r2SCAN run on monoclinic Al₃In₃As₅Sb (Cm, #8) finished: mean nearest-neighbour (NN) distance of arsenic for a coordination number of 4 = 2.561 Å
r2SCAN run on Cd3Sn3BiAs2Sb3 (Cm) finished: mean nearest-neighbour (NN) distance of arsenic for a coordination number of 4 = 2.599 Å, mean nearest-neighbour (NN) distance of bismuth for a coordination number of 4 = 2.852 Å
r2SCAN run on monoclinic In₆P₄SbAs (Cm, #8) finished: mean nearest-neighbour (NN) distance of arsenic for a coordination number of 4 = 2.634 Å, mean nearest-neighbour (NN) distance of antimony for a coordination number of 4 = 2.752 Å
HSE06 run on B2AsP (Cm) finished: mean nearest-neighbour (NN) distance of arsenic for a coordination number of 4 = 2.045 Å, mean nearest-neighbour (NN) distance of phosphorus for a coordination number of 4 = 1.981 Å
r2SCAN run on Ga2SbAs (Cm) finished: mean nearest-neighbour (NN) distance of arsenic for a coordination number of 4 = 2.500 Å, mean nearest-neighbour (NN) distance of antimony for a coordination number of 4 = 2.617 Å
r2SCAN run on Ga3AlSbAs3 (Pm) finished: mean nearest-neighbour (NN) distance of arsenic for a coordination number of 4 = 2.477 Å, mean nearest-neighbour (NN) distance of antimony for a coordination number of 4 = 2.601 Å
HSE06 run on monoclinic ZrBaAsPO₈ (Cm, #8) finished: mean nearest-neighbour (NN) distance of arsenic for a coordination number of 4 = 1.676 Å, mean nearest-neighbour (NN) distance of phosphorus for a coordination number of 4 = 1.536 Å
r2SCAN run on monoclinic Ga₄InAs₃NSb (Cm, #8) finished: mean nearest-neighbour (NN) distance of arsenic for a coordination number of 4 = 2.491 Å, mean nearest-neighbour (NN) distance of nitrogen for a coordination number of 4 = 2.134 Å
HSE06 run on monoclinic In₂CdSiAs₃P (Cm, #8) finished: mean nearest-neighbour (NN) distance of arsenic for a coordination number of 4 = 2.574 Å, mean nearest-neighbour (NN) distance of phosphorus for a coordination number of 4 = 2.498 Å
r2SCAN run on Ga4AsP3 (Cm) finished: mean nearest-neighbour (NN) distance of arsenic for a coordination number of 4 = 2.422 Å, mean nearest-neighbour (NN) distance of phosphorus for a coordination number of 4 = 2.370 Å
r2SCAN run on monoclinic Al₃In₃As₃N₂Sb (Cm, #8) finished: mean nearest-neighbour (NN) distance of arsenic for a coordination number of 4 = 2.539 Å, mean nearest-neighbour (NN) distance of nitrogen for a coordination number of 4 = 2.122 Å
HSE06 run on monoclinic ordered ZnSiPSb₀.₅As₀.₅ (C2, #5) finished: mean nearest-neighbour (NN) distance of arsenic for a coordination number of 4 = 2.405 Å, mean nearest-neighbour (NN) distance of antimony for a coordination number of 4 = 2.559 Å
r2SCAN run on orthorhombic Pb₂SbAsO₄I₂ (Amm2, #38) finished: mean nearest-neighbour (NN) distance of arsenic for a coordination number of 4 = 1.967 Å
PBEsol run on monoclinic Cd₂Si₂As₃N (C2, #5) finished: mean nearest-neighbour (NN) distance of arsenic for a coordination number of 4 = 2.496 Å, mean nearest-neighbour (NN) distance of nitrogen for a coordination number of 4 = 2.056 Å
HSE06 run on monoclinic ordered In₀.₅Ga₀.₂₅Al₀.₂₅As₀.₂₅P₀.₇₅ (Cm, #8) finished: mean nearest-neighbour (NN) distance of arsenic for a coordination number of 4 = 2.504 Å, mean nearest-neighbour (NN) distance of phosphorus for a coordination number of 4 = 2.478 Å
r2SCAN run on monoclinic ordered In₀.₇₅Ga₀.₂₅As₀.₅Sb₀.₅ (Cm, #8) finished: mean nearest-neighbour (NN) distance of arsenic for a coordination number of 4 = 2.648 Å
r2SCAN run on orthorhombic ordered SrRu₂SiAs₀.₅P₀.₅ (Amm2, #38) finished: mean nearest-neighbour (NN) distance of arsenic for a coordination number of 4 = 2.437 Å
r2SCAN run on In3Ga3Sb2As4 (Cm) finished: mean nearest-neighbour (NN) distance of arsenic for a coordination number of 4 = 2.565 Å
r2SCAN run on triclinic AlGa₄As₄N (P1, #1) finished: mean nearest-neighbour (NN) distance of arsenic for a coordination number of 4 = 2.448 Å
r2SCAN run on monoclinic ordered MgSiP₀.₅SbAs₀.₅ (C2, #5) finished: mean nearest-neighbour (NN) distance of arsenic for a coordination number of 4 = 2.536 Å, mean nearest-neighbour (NN) distance of antimony for a coordination number of 4 = 2.666 Å
r2SCAN run on monoclinic Bi₃Sn₂Hg₂As (C2, #5) finished: mean nearest-neighbour (NN) distance of arsenic for a coordination number of 4 = 2.659 Å, mean nearest-neighbour (NN) distance of bismuth for a coordination number of 4 = 2.976 Å
PBEsol run on triclinic Au₂SbAsS₄ (P1, #1) finished: mean nearest-neighbour (NN) distance of arsenic for a coordination number of 4 = 2.443 Å
r2SCAN run on orthorhombic In₄GaAs₃N₂ (Imm2, #44) finished: mean nearest-neighbour (NN) distance of arsenic for a coordination number of 4 = 2.589 Å
PBEsol run on Ir4SbAs3Te4 (Cm) finished: mean nearest-neighbour (NN) distance of arsenic for a coordination number of 4 = 2.555 Å, mean nearest-neighbour (NN) distance of antimony for a coordination number of 4 = 2.638 Å
r2SCAN run on triclinic Ta₂Ag₄AsPO₁₂ (P1, #1) (remark: doubtful: two programs disagree under PBEsol) finished: mean nearest-neighbour (NN) distance of arsenic for a coordination number of 4 = 1.683 Å
r2SCAN run on monoclinic Ga₃AlPBiAs₂ (Pm, #6) finished: mean nearest-neighbour (NN) distance of arsenic for a coordination number of 4 = 2.473 Å, mean nearest-neighbour (NN) distance of bismuth for a coordination number of 4 = 2.668 Å
r2SCAN run on triclinic GaIn₅AsP₃Sb₂ (P1, #1) finished: mean nearest-neighbour (NN) distance of arsenic for a coordination number of 4 = 2.617 Å
r2SCAN run on Ga2Al2PSb2As (C2) finished: mean nearest-neighbour (NN) distance of arsenic for a coordination number of 4 = 2.471 Å, mean nearest-neighbour (NN) distance of antimony for a coordination number of 4 = 2.647 Å